Simulation summary

| crystal | symmetry | system | functional | remark | result |
|---|---|---|---|---|---|
| polar orthorhombic (Pca21) HfO2 with In on 3.12% of the cation sites and Nb on 3.12% of the cation sites | - | stress-free, one quasi-random Hf30InNbO64 cell, uniform polarization reversal through the tetragonal structure | r2SCAN+rVV10 | - | mean anion shift relative to the cation sublattice 0.570 Å; effective charge per anion over the polarization reversal path -1.95 e |
| (110) surface of ZnF2 | - | reaction Zn(hfac)* + F* + Hhfac(g) → Zn(hfac)2* + HF(g) at a top Zn atom (originally bonded to 5 F), 1.65 nm² cell | ωB97M-V//r2SCAN+rVV10 | not checked against measurements; a state may be metastable | ΔE of ligand uptake 0.45 eV |
| cubic yttria | No. 206 | hydrogen interstitial defect, charge 0, spin 1/2, about C3 symmetry, nucleus: Y with 6 O at 2.25 to 2.33 Å, 4.2 Å from the atom with the most spin, mean of 3 alike | DD-PBE0 on HSE06 geometries | this charge is never the stable one; the isotropic part lacks core polarization | ⁸⁹Y isotropic hyperfine coupling constant -0.33 MHz; A_dip(⁸⁹Y) (A∥ = A_iso + 2A_dip) -0.12 MHz |
| elementary step cyclo[C(CC)CCC(CH)CHCH]* → cyclo[C(C)CCC(CC)CHCH]* + H* on the Ru(10-15) surface | - | - | r2SCAN+rVV10//rev-vdW-DF2 | not checked against measurements | reaction energy at infinite separation of the adsorbed species 0.10 eV |
| amorphous In-Ga-Zn oxide (In:Ga:Zn = 4:2:3) | - | O atom (neighbours Zn at 1.94 Å (which has 4 O), In at 2.05 Å (5 O), In at 2.16 Å (5 O)), defect-free, quenched sample 1, 1 eV broadening, energy scale calibrated to ZnO's measured peak | LAK with a full core hole on r2SCAN geometries | such values missed their lab check; a learned potential made the glass | O K-edge XANES onset energy at σ = 0.25 Mb 531.43 eV; center of gravity of the O K-edge absorption from 528 to 548 eV 538.29 eV; location of the 1st of 4 maxima in the O K-edge absorption cross-section 533.1 eV; O K-edge XAS peak position (peak 2 of 4) 535.2 eV; O K-edge absorption peak energy (3rd of 4 peaks) 537.7 eV; X-ray absorption peak energy Ep (O K edge, 4th of 4 peaks) 544.3 eV |
| amorphous oxide of Ga and Zn in the atomic ratio 5:1 | - | O atom (neighbours Ga at 1.83 Å (which has 4 O), Zn at 1.91 Å (4 O), Ga at 1.91 Å (4 O); 2.11 Å from the defect) at an O vacancy (charge +1; the missing O was bonded to 2 Ga and 1 Zn; nearest metals Ga at 1.6 Å, Ga at 1.7 Å, Zn at 2.2 Å, Ga at 2.9 Å and Ga at 3.2 Å) | LAK on r2SCAN geometries | a learned potential made the glass; this form is never the stable one in HSE06 | integrated s spin density within the atom's PAW sphere 0.010 electrons; p-projected spin density integrated over the atomic PAW sphere 0.044 electrons |
| CH3N(CH3)CHC(CH3)(O)O* fragmentation step giving CH3N(CH)CH3* + CH3C(O)O* on an Cu(111) slab | - | - | RPBE//rev-vdW-DF2 | not checked against measurements | reaction energy at infinite separation of the adsorbed species -0.99 eV |
| amorphous indium gallium zinc oxide with an atomic ratio of In:Ga:Zn = 1:3:2 | - | Ga atom (bonded to 4 O; 3.66 Å from the defect) at an O vacancy (charge +2; the missing O was bonded to 1 In, 1 Ga and 2 Zn; nearest metals In at 2.4 Å, Zn at 2.5 Å, Zn at 2.8 Å, Ga at 3.0 Å and Ga at 3.3 Å) | HSE06 on r2SCAN geometries | such values missed their lab check; a learned potential made the glass | ⁷¹Ga quadrupole coupling C_Q (eQV_zz/h) 19.4 MHz |
| bixbyite indium(III) oxide | - | rhodium-on-indium substitution, in its lowest form at each charge | DD-r2SCAN | not checked against measurements | Ω_rel for q = +2 with EF at the valence-band maximum -4.0 Å^3; charge-state +2 relaxation volume, Fermi level pinned to the conduction band edge 7.4 Å^3 |
| wurtzite gallium nitride | - | gallium antisite on the nitrogen site, net spin 1 μB at charge -1 and 0 μB at charge -2 | DD-r2SCAN | such values missed their lab check | relaxation energy in charge state -1, from the equilibrium geometry of charge state -2 0.53 eV; Huang–Rhys S of the final charge state -1 after a vertical transition at the geometry of charge state -2 14; effective mode energy in charge state -1, one-dimensional -1/-2 configuration coordinate 32 meV; relaxation energy in charge state -2, from the equilibrium geometry of charge state -1 0.54 eV; Huang–Rhys S of the final charge state -2 after a vertical transition at the geometry of charge state -1 14; effective mode energy in charge state -2, one-dimensional -1/-2 configuration coordinate 32 meV |
| the third transition state in the aqueous cleavage of the Si-O bond of Si(OSiH3)2(OH)-OSiH3 (a cluster model of SiO2) by H2F3⁻ | - | 3 further explicit waters, etchant at 1 mol/L, associative path; at this point: Si-O breaks | ωB97M-V/SMD//B3LYP-D4 | - | Si-O Wiberg bond order (bond to the leaving group) 0.24; q_IAO(central Si) 1.94 e; leaving-oxygen IAO charge -0.87 e |
| orthorhombic SrIrIn4 | No. 51 | r2SCAN structure, axes b < c < a | r2SCAN + Boltzmann transport with a constant mean free path | not checked against measurements | transverse orbital magnetoresistance Δρ/ρ at Bλ = 100 T nm (averaged over three axes) 1.7 %; transverse orbital magnetoresistance Δρ/ρ at Bλ = 1000 T nm (averaged over three axes) 51 %; longitudinal orbital MR (three-axis average, field × mean free path = 100 T nm) 0.51 %; longitudinal orbital MR (three-axis average, field × mean free path = 1000 T nm) 9.1 % |
| hydroxylated (101) surface of α-cristobalite SiO2, 4.9 OH nm⁻², all single silanols | - | reaction O-Zr(C5H5)(NMe2)2* + H2O + H2O → O-Zr(C5H5)(NMe2)(OH)* + HNMe2 + H2O (co-reactant's ligand exchange; following O-H* + ZrCp(NMe2)3 → O-Zr(C5H5)(NMe2)2* + HNMe2; the grafted Zr is bonded to one O of the surface), 1.63 nm² cell | rev-vdW-DF2//r2SCAN+rVV10 | r2SCAN+rVV10 missed its lab check on barriers; a higher saddle may lie on the way | activation energy from the adsorbed state 0.73 eV; ΔE‡ measured from the infinitely separated reactants -0.54 eV; barrier for the back reaction of the adsorbed products 0.79 eV; overall activation energy, largest rise from any state to a later one, with desorption included 0.85 eV |
| zinc-blende AlAs | F-43m | In on Al's site, neutral | PBEsol (partly with r2SCAN force constants) + T-matrix and Boltzmann transport | the same calculation in r2SCAN missed its lab check | phonon thermal conductivity at 300 K and a defect density of 1 × 10¹⁷ cm⁻³ 70.3 W/m·K; 300 K lattice thermal conductivity at a defect density of 1E18 cm-3 68.2 W/m·K; lattice thermal conductivity κl (300 K, 1e19 defects/cm³) 57.0 W/m·K; lattice contribution to the thermal conductivity at 300 K with 1 × 10²⁰ defects per cm³ 32.8 W/m·K; lattice thermal conductivity at 300 K for a defect concentration of 1 × 10²¹ cm⁻³ 13.0 W/m·K |
| transition state 1 of the Si(GeH3)F2-GeH3 + OH⁻ reaction in water (Si–Ge scission, cluster model of SiGe) | - | 3 further explicit waters, etchant at 1 mol/L, associative path; at this point: Si-O forms and 2 H transfers | ωB97M-V/SMD//B3LYP-D4 | - | Si-Ge Wiberg bond order (bond to the leaving group) 0.94; q_IAO(central Si) 1.21 e; leaving-germanium IAO charge 0.19 e; forming-bond Si–O Wiberg index 0.12 |
| amorphous Si3N4 with F and NH surface densities of 4.3 and 4.3 nm⁻², respectively | - | reaction N-H* + SiMe3(NMe2) → N-SiMe3* + HNMe2 (SiMe3(NMe2) = (dimethylamino)trimethylsilane), 1.16 nm² cell, gas at 10 Pa | transition-state theory on rev-vdW-DF2//r2SCAN+rVV10 | this method missed its lab check on sticking probabilities; its edge-sharing tetrahedra may be unusually reactive; one patch of a glass that a learned potential made; the slab has a lower form | Arrhenius activation energy of the reaction from the adsorbed state at 250 °C 1.14 eV; log10 of the forward rate constant from the adsorbed state (s⁻¹) at 250 °C 0.7; log kb (base 10, backward reaction, s⁻¹) at 250 °C -1.9; log10 of the reactive sticking coefficient at 250 °C -11.7 |
| oxygen vacancy in amorphous In–Ga–Zn–O (In:Ga:Zn = 4:1:1) | - | 174-atom sample no. 5 | HSE06 (relaxed in HSE06) | a learned potential made the glass; not checked against measurements; the highest saddle's energy is only estimated; a lower path may be missing | long-range migration barrier from the lowest-energy site, charge state +2 1.64 eV |
| an isolated pair of neutral Mg and Cr atoms | - | lowest electronic state found, relative to the separate atoms | scalar-relativistic r2SCAN | not checked against measurements | energy relative to the separated atoms at R = 0.45 Å 830.9 eV; energy relative to the separated atoms at R = 0.5 Å 607.6 eV; energy relative to the separated atoms at R = 0.6 Å 352.4 eV; energy relative to the separated atoms at R = 0.7 Å 223.7 eV; energy relative to the separated atoms at R = 0.8 Å 148.8 eV; energy relative to the separated atoms at R = 0.9 Å 98.70 eV |
| pristine Mo(110) | - | surface Mo atom (bonded to 10 Mo, and to Ti of the adsorbate; level with the adsorbate-free surface's top heavy atom; one of 2 alike) beside the adsorbed product of the step Ti(NMe2)4 → Ti(NMe2)3* + NMe2*, coverage 0.89 per nm² | r2SCAN+rVV10 | the product may have lower forms | length of the shortest molybdenum–molybdenum bond 2.67 Å; maximum Mo–Mo bond length 3.20 Å; bond length between surface Mo and adsorbate Ti 2.72 Å |
| Si2N2O in the amorphous state | - | reaction Si-N + NH3 → Si-NH2 + H-N of one molecule with one Si-N bond, at one 1.69 Å bond picked as typical, with the attacked Si bonded to 1 O and 3 N, and the leaving N to 3 Si at angles of 90° and 156° to the bond, with the molecule beside it, before it reacts | r2SCAN+rVV10 | a learned potential made the glass | Si···N separation of the attacked centre and the leaving atom 1.73 Å; Si···N separation of the attacked centre and the guest molecule's N 2.02 Å; distance d(N–H) between the molecule's N and the H being transferred 1.02 Å; r(leaving N···transferred H) 2.55 Å |
| fragmentation of adsorbed CHNH2 into NH2 and CH adspecies on Si-terminated NbSi2(10-12) | - | - | rev-vdW-DF2 | this method missed its lab check; the surface itself rearranges | Ea from the adsorbed reactant 0.95 eV |
| interstitial Cu in amorphous Si4O5N2 | - | charge +1, mean over cells | DD-PBE0 on r2SCAN geometries | not checked against measurements; a learned potential made the glass | energy barrier to migrate 10 Å from the most stable site 1.66 eV |
| gaseous ZnCl(OPh)⁻ | - | doublet, anion of: chloro(phenoxo)zinc | ωB97X-D3(BJ) | - | zero-point energy 2.580 eV |
| (3-dimethylaminopropyl)dimethylindium adsorbed on hydroxylated wurtzite ZnO(0001), with 5.6 bridging OH per nm² | - | coverage 0.92 per nm², intact | r2SCAN+rVV10 | not checked against measurements; partly dissociated, with a bond stretched by over 18%; the slab has an unscreened polarization field; a bond of the surface opens | adsorption energy E_ads (negative = exothermic) -1.94 eV |
| second intermediate in the aqueous cleavage of the Si-N bond of Si(NH2)3-NHSi(NH2)3 (a cluster model of silicon nitride) by water | - | 3 further explicit waters, in pure water, associative path; at this point: adduct | ωB97M-V/SMD//B3LYP-D4 | - | Si-N Wiberg bond order (bond to the leaving group) 0.39; q_IAO(central Si) 1.71 e; leaving-nitrogen IAO charge -0.94 e; Wiberg index of the Si–O bond just formed 0.89 |
| a Si dangling bond (backed by one Ge, one O and one Si) near the interface of HfO2/SiO2 on Si0.75Ge0.25(001) strained to Si | - | 0.6 Å into the Si0.75Ge0.25 from interface 1, the upper (001) face of Si0.75Ge0.25 against SiO2, total charge -1, reaction: Si-H + H in a bond of the channel → bare Si + H2 | r2SCAN meta-GGA | one path at one site in one model; the bonds that change differ from those named; an end point may not be fully relaxed; more than one step, with one saddle converged; the path dips below its end; only H's modes are counted, with one too many at the saddle; the same calculation in HSE06 missed its lab check | zero-point energy correction to the forward activation energy, with hydrogen -0.057 eV; zero-point vibrational energy (ZPVE) correction to the forward barrier height, deuterium case -0.040 eV; zero-point vibrational energy correction to the reverse activation barrier, ordinary hydrogen (¹H) -0.009 eV; zero-point shift of the backward barrier, ²H -0.006 eV; zero-point vibrational energy (ZPVE) correction to the energy of reaction, with H -0.048 eV; difference in zero-point energy between products and reactants, with deuterium -0.034 eV |
| InGaZnO4 in the R3m structure with 25% Ce occupancy of the In positions (dopant density 3.1×10²¹ cm⁻³) | - | crystal with Ga and Zn in separate layers, periodic array of neutral dopants, at the undoped r2SCAN lattice, no spin-orbit coupling | LAK on r2SCAN geometries | not checked against measurements; dopant states pin the Fermi level, so the carrier count is an estimate | band velocity relative to the undoped band's (corrected for the array's band folding, conduction band, at the level that 0.5 electrons per dopant would reach) 1.01; spectral weight kept by the unfolded band (conduction band, at the level that 0.5 electrons per dopant would reach) 89 %; share of the band on Ce (conduction band, at the level that 0.5 electrons per dopant would reach) 2.3 %; share of the band on the replaced atom before doping (conduction band, at the level that 0.5 electrons per dopant would reach) 6.1 % |
| gas-phase dissociative ionization e⁻ + Ga(tBu) → Ga + tBu⁺ + 2 e⁻ | - | - | CCSD(T)//ωB97X-D3(BJ) | not checked against measurements | minimum energy thermochemically required for the reaction at 0 K 9.03 eV |
| the gas-phase reaction MoCp2Cl2 → MoCp2Cl + Cl | - | - | a collision-limit estimate on ωB97M(2)//PBE0-D3(BJ) with Lindemann falloff | not checked against measurements | log10 of the upper-bound rate coefficient in s⁻¹ (300 °C, 100 Pa N2 buffer gas) -9.3 |
| clean TiN(100) | - | reaction Ru(tmm)(CO)3 → Ru(tmm)(CO)2* + CO* (Ru(tmm)(CO)3 = tricarbonyl(trimethylenemethane)ruthenium) at a full inhibitor layer of butylamine (bound by BuNH2 → C4H10N* + ½ H2; 5.6 per nm²), 1.78 nm² cell, gas at 10 Pa | transition-state theory on rev-vdW-DF2//r2SCAN+rVV10 | not checked against measurements; from a constrained structure, not a true saddle; its electronic state is in doubt; with estimated vibrations | log10 of the forward rate constant from the adsorbed state (s⁻¹) at 250 °C -29.1 |
| w-aluminum nitride | - | carbon-on-nitrogen substitution, charge +1, spin 1, about C1 symmetry, nucleus: Al with 3 N at 1.84 to 1.87 Å and 1 C at 2.06 Å, 2.06 Å from the atom with the most spin | PBEsol on HSE06 geometries | - | ²⁷Al quadrupolar coupling constant 9.56 MHz; N↑ − N↓ in the atom's Voronoi cell 0.056 electrons |
| polar Pca2₁ phase of Hf0.5Zr0.5O2 with 6.25 cat.% La and compensating vacancies on 1.56% of O sites | - | (111) film at -1% biaxial strain, one quasi-random Hf15Zr15La2O63 cell, uniform polarization reversal with oxygen crossing the cation planes, through Pbcm | HSE06 on r2SCAN+rVV10 geometries | - | calculated band gap (at the transition state) 5.02 eV |